First-principles data

U4ScN5 (space group I4/mmm); r2SCAN; D_calc: 12.59 g/cm^3; decomposition energy (negative if stable): 40 meV/atom; cohesive energy of the solid: 6.59 eV/atom; Fermi-level density of states: 0.58 per eV per atom
Ga2Sc6O (space group Fm-3m); r²SCAN+rVV10; D_calc: 4.25 g/cm^3; decomposition energy (negative if stable): 48 meV/atom; cohesive energy of the solid: 4.86 eV/atom; Fermi-level density of states: 0.74 per eV per atom